r²SCAN+rVV10 run on Hf0.5Zr0.5O2 in the tetragonal P42/nmc structure with Pr replacing 6.25% of the cations, charge-balanced by vacancies on 1.56% of the O sites, fully relaxed, single Hf15Zr15Pr2O63 SQS (remark: the tetragonal cell is distorted, and is tetragonal only on average) finished: effective coordination number around Pr = 7.1, mean bond length of praseodymium atoms = 2.393 Å, effective coordination number around Hf = 6.4, mean bond length of hafnium atoms = 2.127 Å, effective coordination number around Zr = 6.7, mean bond length of zirconium atoms = 2.156 Å